First-principles data

Compound, System, Theory, Remark, Result
Si–O bond rupture in Si(OH)₃-OH on reaction with HCl in aqueous medium, "3 more explicit waters, c(etchant) = 1 mol/L, etchant preassembled, direct reaction with no adduct, alternative to the lowest route found", LC-ωPBE-D3(BJ)/SMD//B3LYP-D4, this method missed its lab check, maximum Gibbs energy rise from the reactants or any minimum to a later transition state at 25 °C 75.6 kJ/mol
single Sn atom adsorbed on free-standing puckered SnSe monolayer, -, rev-vdW-DF2, not checked against measurements, "E_f (q = 0) vs. α-Sn 1.54 eV; defect formation energy in the neutral charge state, Sn-rich limit 1.54 eV; defect formation energy in the neutral charge state, Se-rich limit 2.23 eV"
α-cristobalite SiO2(101) with 4.9 single silanols per nm², "band of the symmetric C-H stretch of CH3 bonded to N (4 modes per cell) at the reacting site after the step O-H* + SiMe2(NMe2)2 → O-SiMe(NMe2)2* + CH4, 1.6 nm² cell", r2SCAN+rVV10, such values missed their lab check in r2SCAN+rVV10; the product may have lower forms, "harmonic wavenumber of the lowest mode in the band 2948 1/cm; harmonic vibrational frequency of the band's highest mode 2981 1/cm; vibrational wavenumber (harmonic, probing field normal to the surface) 2956 1/cm; harmonic vibrational frequency (E ∥ surface) 2963 1/cm"
zinc blende AlN with Mg on 12.5% of the cation sites and Hf on 12.5% of the cation sites, "stress-free, one quasi-random Al36Mg6Hf6N48 cell", r2SCAN+rVV10, -, N effective coordination number 3.9; average bond distance of N to its bonded neighbors 1.929 angstrom
the gas-phase reaction BH2(OtBu) → BH + tBuOH, -, CCSD(T)//PBE0-D3(BJ), not checked against measurements, "heat of reaction at 298 K (ΔH, negative if exothermic) 475.9 kJ/mol"
the gas-phase reaction Pd(MeCp)(allyl) → Pd(MeCp) + allyl, -, CCSD(T)//PBE0-D3(BJ), not checked against measurements; the program warned about an electronic state, BDE at 298 K 331.6 kJ/mol
the aqueous cleavage of the Sc-O bond of Sc(OH)2(H2O)-OSc(OH)2(H2O) (a cluster model of Sc2O3) by HF with H3O⁺, "3 further explicit waters, etchant at 1 mol/L, its parts already together, a path on which the metal first binds the new group", PBE0-D3(BJ)/SMD//B3LYP-D4, "this method missed its lab check; the metal has fewer neighbors than in many solids, so may react far more easily than its film; the metal may hold too few waters; ωB97M-V's barriers on metals are below measured ones; forms with a further bridge, which can be much lower, were left out", maximum Gibbs energy rise from the reactants or any minimum to a later transition state at 25 °C 49.6 kJ/mol; base-10 logarithm of the per-bond Eyring rate in s⁻¹ at 25 °C and a pre-associated etchant concentration of 1 mol L⁻¹ 4.1
amorphous indium-zinc oxide (2:1 In:Zn), "O atom (bonded to 3 In and 1 Zn; 3.38 Å from the defect) at interstitial H (charge -1; as a hydroxyl; nearest metals In at 2.5 Å, Zn at 2.6 Å, In at 2.7 Å, In at 2.9 Å and In at 2.9 Å)", HSE06 on r2SCAN geometries, "such values missed their lab check; a learned potential made the glass; it may ionize in a larger cell; metals trap two of the electrons, and in HSE06 such forms are almost never as stable as charge +1; includes a lasting rearrangement of the glass", ¹⁷O quadrupole coupling C_Q (eQV_zz/h) 4.10 MHz
gas-phase dissociative ionization e⁻ + nPrOH → C2H5⁺ + CH2OH + 2 e⁻, parent molecule: 1-propanol, PBE0-D3(BJ)//ωB97X-D3(BJ), -, thermochemical threshold at 0 K 11.63 eV
cyclo[C(CH₂CH₃)(O)CHCCHCHCH](ads) on Ru(0001), -, rev-vdW-DF2, this method missed its lab check, formation energy w.r.t. CH₄(g) + H₂O(g) + H₂(g) 6.55 eV
clean β-Ga₂O₃(010) slab, "C atom (in C2H5S; bonded to 2 H, C and S) of reacted EtSH (split into C2H5S (on Ga) and H (on O)), coverage = 0.73/nm2", HSE06 ΔSCF on r2SCAN+rVV10 geometries, "not checked against measurements; the surface is metastable, as it has a lower form; other products may be lower", "core-level C 1s binding-energy shift (relative to C bonded to 2 H, C and S in gaseous EtSH) -0.53 eV"
a (001) superlattice of rutile TiO2 and HfO2, "2 and 2 cation planes in turn, stress-free, space group I-4, the ideal rutile cell's axes a ≤ b, single domain at 0 K and fixed strain", r2SCAN+rVV10 with PBEsol's Born charges and ε∞, this method missed its lab check; functionals give different space groups; undoped rutile TiO2 comes out much too soft, "dielectric constant κ normal to the layers, averaged over the field range ±1 MV/cm 54.0; electric-field-induced polarisation along the stacking direction at 1 MV/cm 4.70 μC/cm2; energy storage density (ESD) for a cross-plane field of 1 MV/cm 2.35 J/cm³"
pair of neutral Ca and Mn atoms in vacuum, "spin-polarized (unrestricted), lowest state found", scalar-relativistic r2SCAN, -, net unpaired electron count at an internuclear distance of 1.1 Å 1; net unpaired electron count at an internuclear distance of 1.2 Å 1; net unpaired electron count at an internuclear distance of 1.3 Å 1; net unpaired electron count at an internuclear distance of 1.4 Å 1; net unpaired electron count at an internuclear distance of 1.5 Å 3; net unpaired electron count at an internuclear distance of 1.6 Å 3
one added water molecule (whole or as two hydroxyls) in amorphous In-Ga-Zn oxide (In:Ga:Zn = 1:4:1), "at a site beside a void where it rests at charge 0 as two hydroxyls, with O bonded to In at 2.10 Å, In at 2.20 Å, and O bonded to Zn at 1.97 Å, In at 2.16 Å", DFT-r2SCAN, "a learned potential made the glass; not checked against measurements, and a related check on crystals missed; one site in one model", ΔE(molecule → 2 OH) -0.41 eV
"fragmentation of surface-bound SiI₃N(CH₃)₂ into surface-bound N(CH₃)₂ and SiI₃ on the Si-terminated (021) plane of C49-type TiSi₂ (a shortest, b longest)", -, RPBE//rev-vdW-DF2, not checked against measurements; the surface itself rearranges; an adsorbate has partly split, energy of reaction with all species adsorbed separately -0.63 eV
"amorphous multicomponent oxide with In, Ga and Zn cations in a mole ratio of 5:1:6", "O atom (bonded to 3 In; to 3 In and 1 Zn without the defect; 2.25 Å from the defect) at an O vacancy (charge +2; the missing O was bonded to 4 In; nearest metals In at 1.7 Å, In at 2.1 Å, In at 2.3 Å, In at 2.5 Å and Zn at 3.2 Å)", HSE06 on r2SCAN geometries, such values missed their lab check; a learned potential made the glass; includes a lasting rearrangement of the glass, ¹⁷O quadrupole coupling C_Q (eQV_zz/h) 4.92 MHz